Simulation summary

anisotropic Eliashberg theory in PBEsol, with spin-orbit coupling gives Ta2Te2S in P2_1/m an anisotropic Migdal–Eliashberg critical temperature Tc with spin–orbit coupling (SOC) of 1.4 K.
anisotropic Eliashberg theory in PBEsol, with spin-orbit coupling predicts that RuWTa2 in Fm-3m has an anisotropic Migdal–Eliashberg critical temperature Tc with spin–orbit coupling (SOC) of 0.0 K.
anisotropic Eliashberg theory in PBEsol, with spin-orbit coupling gives Ta3Te2 in I4/mmm an anisotropic Migdal–Eliashberg critical temperature Tc with spin–orbit coupling (SOC) of 0.8 K.
anisotropic Eliashberg theory in PBEsol, with spin-orbit coupling gives C11b WSi2 an anisotropic Migdal–Eliashberg critical temperature Tc with spin–orbit coupling (SOC) of 0.0 K.